Simulation summary

We ran r2SCAN on Ar trapped at a vacancy of Pt in PtAl2 in Fm-3m (Ar next to 8 Al) and found that its net Bader charge of argon is -0.20 e and its Bader atomic volume of argon is 23.6 Å3.

When one Ar atom in amorphous LaAlO3 (at one cell's bottleneck, in a ring of 3 Al, 2 La and 5 O atoms, centred 1.95 Å from the nearest atom of the undisturbed glass, closest contact Ar to O 2.56 Å, at the transition state) is calculated with r2SCAN+rVV10 (remark: a learned potential made the glass; bonds of the glass change), the QTAIM charge of Ar is -0.04 e, the largest atomic displacement u_max (glass atoms only) is 1.74 Å, the E_strain (glass) is 1.59 eV and the locked-in strain energy following removal of the guest species is 0.46 eV.

We ran r2SCAN on Ar bound to the N vacancy in Ti2N (dititanium nitride) in P4_2/mnm, no. 136 (nearest neighbors of Ar: 6 Ti) and found that its net Bader charge of argon is -0.90 e and its Bader atomic volume of argon is 15.0 Å3.

When Ar at an interstitial site (Ar_i) in Mo3Si (trimolybdenum silicide) in Pm-3n, no. 223 (energetically preferred site, Ar with 3 Mo and 2 Si neighbors) is calculated with r2SCAN, the net Bader charge of argon is -0.49 e and the Bader atomic volume of argon is 12.3 Å3.

When one additional Ar atom incorporated in an amorphous WSi2 matrix (in one cell, at the most stable site, with nearby atoms Si 2.71, Si 2.84, Si 2.91, Si 2.97, Si 3.05, Si 3.07, Si 3.14, Si 3.21, Si 3.21, Si 3.25, Si 3.31, W 3.38, W 3.44, W 3.45, W 3.49, W 3.60, W 3.70, W 3.94 Å away) is calculated with r2SCAN (remark: a most stable site has a host atom moved to another place, and a lower one may have been missed; a learned potential made the glass), the QTAIM charge on Ar is -0.15 e, the approximate partial volume of Ar is 27.7 Å3 and the maximum host-atom displacement (Si atom) is 1.68 Å.

When interstitial Ar in Pd in Fm-3m (another low site, Ar takes a site of Pd and pushes that atom out, Ar next to 13 Pd, host Pd displaced off the lattice sites, 0.06 Å from the nearest ideal Pd site) is calculated with r2SCAN (remark: run without spin, though r2SCAN would give the crystal moments), the net Bader charge of argon is -0.06 e and the Bader atomic volume of argon is 15.3 Å3.